DFT results

LDA + Kubo-Greenwood on PBEsol geometries run on cubic AlCo (Pm3̄m, #221), atomic site-swapping disorder, long-range order 0.91, with 1 for full order and 0 for random, initialized ferromagnetically, frozen ions, averaged over crystal directions (remark: not checked against measurements; from only two cells; a cell was relaxed with other moments than it ended with) finished: residual resistivity ρ_↑ of the spin channel parallel to the initial magnetic moments = 200 μΩ-cm, residual electrical resistivity of the down-spin subband alone (initial moments taken as spin up) = 350 μΩ-cm
PBEsol + Kubo-Greenwood run on NiAl (Pm-3m), randomly placed Nb atoms on Al sites, 11.8 per 100 lattice sites, or 24% of the Al sites, begun with parallel moments, atoms at rest, averaged over directions finished: residual resistivity ρ_↑ of the spin channel parallel to the initial magnetic moments = 230 μΩ-cm, residual electrical resistivity of the down-spin subband alone (initial moments taken as spin up) = 230 μΩ-cm
LDA + Kubo-Greenwood on PBEsol geometries run on cubic Mo (Im3̄m, #229), Mn randomly substituted for Mo, defect-to-lattice-site ratio 3.0:100, initial spin moments aligned parallel, no thermal displacements, directional average (remark: the extrapolation to zero broadening is over 20% unsure; functionals differ widely on it) finished: residual resistivity ρ_↑ of the spin channel parallel to the initial magnetic moments = 24 μΩ-cm, residual electrical resistivity of the down-spin subband alone (initial moments taken as spin up) = 1.5 μΩ-cm
LDA + Kubo-Greenwood on PBEsol geometries run on tetragonal Al₃Ti (I4/mmm, #139), atomic site-swapping disorder, D0_22, long-range order 0.75, with 1 meaning perfectly ordered and 0 a random alloy, collinear ferromagnetic start, atoms at rest, averaged over directions (remark: not checked against measurements; relaxed without spin) finished: residual resistivity ρ_↑ of the spin channel parallel to the initial magnetic moments = 320 μΩ-cm, residual electrical resistivity of the down-spin subband alone (initial moments taken as spin up) = 320 μΩ-cm